Calculated properties

At the r2SCAN level, the (203) surface of BaSrScGaSnO$_{3}$ (space group P4/nmm) shows an E$_{vac}$ − E$_{F}$ of 2.49 eV. At the r2SCAN level, Ti3Sn2B4 (space group Immm) shows a calculated density of 5.89 g/cc, an energy above the convex hull of competing phases of 147 meV atom⁻¹, a cohesive energy of 5.72 eV/atom and a DOS(E$_{F}$) of 0.30 per eV per atom. At the r2SCAN+rVV10 level, LiScU$_{2}$O$_{4}$Cl$_{8}$ (space group C2) shows an E$_{f}$ of -2.52 eV/atom. At the rev-vdW-DF2 level, Li2CuP (space group P63/mmc) shows a net magnetic moment μ of 0.00 μB per atom.